First-principles data

| Formula | Space group | System | Method | Remark | Result |
|---|---|---|---|---|---|
| process CoCl2(NH3)(g) + e⁻ → CoCl(NH3)(g) + Cl⁺(g) + 2e⁻ | - | - | CCSD(T)//ωB97X-D3(BJ) | not checked against measurements | thermochemical threshold at 0 K 16.56 eV |
| the gas-phase dissociative ionization e⁻ + GaMe2F → GaMeF + CH3⁺ + 2 e⁻ | - | - | r2SCAN-D4//ωB97X-D3(BJ) | not checked against measurements | thermochemical threshold at 0 K 13.10 eV |
| tetragonal ZrCo2Si2 | No. 139 | - | PBEsol | not checked against measurements | Sharvin conductance per unit area through the (001) plane 0.775 ×10¹⁵ S/m²; Sharvin conductance per unit area through the (100) plane 0.518 ×10¹⁵ S/m²; Sharvin conductance per unit area through the (110) plane 0.505 ×10¹⁵ S/m²; Sharvin conductance per unit area through the (101) plane 0.563 ×10¹⁵ S/m²; Sharvin conductance per unit area through the (111) plane 0.533 ×10¹⁵ S/m²; direction-averaged specific Sharvin conductance 0.615 ×10¹⁵ S/m² |
| orthorhombic TiSi | No. 62 | (101) surface plane, outer planes as cut: Si/TiSi/Ti/Ti at depths of 0.0/0.4/1.4/1.8 Å, axes: 6.5 × 3.6 × 5.0 Å | optB88-vdW//rev-vdW-DF2 | not checked against measurements | γ_surf 2.4 J/m2 |
| cubic Ag | No. 225 | shear displacement of 1/2[110] across the (001) slip plane | r²SCAN | not checked against measurements | γ_usf with in-plane atomic positions held fixed and relaxation along the plane normal 440 mJ/m²; fractional slip displacement at the energy maximum, relaxed only along the plane normal 0.5; maximum restoring stress, relaxation along the plane normal only 5.22 GPa |
| a-InGaZnO4 cooled at a rate of 3 × 10¹² K/s | - | H atom (of a hydroxyl; nearest O at 0.993 and 1.67 Å; its O has Ga at 1.86 Å (which has 4 O), Zn at 1.95 Å (2 O)) at interstitial H (charge -1; as a hydroxyl; nearest metals Ga at 2.4 Å, Zn at 2.5 Å, Ga at 2.5 Å, Zn at 2.7 Å and Zn at 2.8 Å) | HSE06 on r2SCAN geometries | such values missed their lab check, which had only other elements; a learned potential made the glass; it may ionize in a larger cell; metals trap two of the electrons, and in HSE06 such forms are almost never as stable as charge +1; includes a lasting rearrangement of the glass | C_Q (e²qQ/h) of ²H 0.207 MHz; electric field gradient asymmetry parameter 0.08 |
| gas-phase dissociative ionization e⁻ + LaH(NHMe)2 → La(NHMe)2 + H⁺ + 2 e⁻ | - | - | ωB97M-V//ωB97X-D3(BJ) | not checked against measurements | thermochemical threshold at 0 K 16.47 eV |
| Heusler ScNi2Ga | - | - | TASK | not checked against measurements | Sharvin conductance per unit area through the (001) plane 0.758 ×10¹⁵ S/m²; Sharvin conductance per unit area through the (110) plane 0.864 ×10¹⁵ S/m²; Sharvin conductance per unit area through the (111) plane 0.933 ×10¹⁵ S/m²; direction-averaged specific Sharvin conductance 0.859 ×10¹⁵ S/m² |
| Cu(111) (clean surface) | - | surface Cu atom (bonded to H and 9 Cu, and to Si of the adsorbate; 0.1 Å above the adsorbate-free surface's top heavy atom; one of 2 alike) beside intact adsorbed SiH3(NiPr2), coverage 1.14 per nm² | PBEsol ΔSCF on r2SCAN+rVV10 geometries | its lab check passed, but had no case like this; at best metastable, as a reacted form is lower | Cu 2p3/2 BE (vs. E_F, one-point calibration to experiment) 933.32 eV; Cu 2p3/2 chemical shift referenced to the substrate's own Cu 2p3/2 line 0.51 eV |
| amorphous 1:1:2 indium-gallium-zinc oxide | - | nearest metal to an H on metal at an O vacancy holding one H (charge +1) | HSE06 ΔSCF on r2SCAN geometries | not checked against measurements; a learned potential made the glass; some sites include a lasting rearrangement of the glass | intersite spread in the chemical shift of the Ga 2p photoelectron binding energy (1σ, restricted to the 5 sites where that atom is Ga) 0.25 eV; intersite spread in the chemical shift of the Zn 2p photoelectron binding energy (1σ, restricted to the 9 sites where that atom is Zn) 0.25 eV |
| the reactant complex of the gas-phase ligand exchange SiH3N(CH3)2 + Al(C2H5)3 → SiH2(CH2CH3)(N(CH3)2) + AlH(C2H5)2 | - | singlet | ωB97X-D3(BJ) | - | entropy change from the isolated reactants at 298 K and 1 bar -203.4 J/(mol K); nitrogen–aluminum interatomic distance for the additional bond joining the reactants 2.08 Å; order of the additional nitrogen-aluminum bond between the two reacting species from Mayer analysis 0.43; sum of Hirshfeld atomic charges Σq over the fragment from reactant 1 0.31 e |
| gas-phase reaction InH3(AsH3) → InH3 + AsH3 | - | - | PBE0-D3(BJ) | this method missed its lab check | bond dissociation energy at 298 K (as an enthalpy) 35.4 kJ mol⁻¹; ΔS(298 K, 1 bar) for the reaction 113 J/(mol K) |